Calculated properties

DFT (r2SCAN) predicts that Sn2AuMn (P-3m1) has a states at Fermi level with spin-orbit coupling of 0.36 per eV per atom. DFT (r2SCAN) gives InPt6Ge (P4/mmm) a states at Fermi level with spin-orbit coupling of 0.43 per eV per atom. DFT (r2SCAN) predicts that AlIrLa (Pnma) has a states at Fermi level with spin-orbit coupling of 0.56 per eV per atom and a cohesive energy with spin-orbit coupling of 5.47 eV/atom. r²SCAN+rVV10 gives La3HfAs4 (Cmmm) a states at Fermi level with spin-orbit coupling of 0.26 per eV per atom. DFT (r2SCAN) gives SnZr3 (Cmcm) a states at Fermi level with spin-orbit coupling of 0.69 per eV per atom. DFT (r2SCAN) gives Ni4Zr2HfAs4 (Pm) a states at Fermi level with spin-orbit coupling of 0.18 per eV per atom. DFT (r2SCAN) gives Au3PdSr3 (C2/m) a states at Fermi level with spin-orbit coupling of 0.40 per eV per atom. DFT (r2SCAN) gives Sn3RuEu (Pm-3n) a states at Fermi level with spin-orbit coupling of 0.54 per eV per atom. DFT (r2SCAN) gives Ir3Mn2Ti (Cmmm) a states at Fermi level with spin-orbit coupling of 0.36 per eV per atom and a cohesive energy with spin-orbit coupling of 5.69 eV/atom. DFT (r2SCAN) gives PtIr2Co (P4mm) a states at Fermi level with spin-orbit coupling of 1.04 per eV per atom and a cohesive energy with spin-orbit coupling of 5.62 eV/atom. DFT (r2SCAN) predicts that antiperovskite SnFe3N has a states at Fermi level with spin-orbit coupling of 0.59 per eV per atom. DFT (r2SCAN) gives Au2IrBa5 (C2/c) a states at Fermi level with spin-orbit coupling of 0.53 per eV per atom.